We ran LAK on r2SCAN geometries on an O atom (bonded to 2 In and 1 Ga; 2.46 Å from the defect) at interstitial H (charge +1; as a hydroxyl; nearest metals Zn at 2.4 Å, Ga at 2.5 Å, In at 2.8 Å, In at 2.9 Å and Zn at 2.9 Å) in amorphous form of InGaZnO4 (remark: such values missed their lab check; a learned potential made the glass; includes a lasting rearrangement of the glass; the sign means little, as η is near 1) and found that its quadrupole coupling C_Q of ¹⁷O is -4.84 MHz.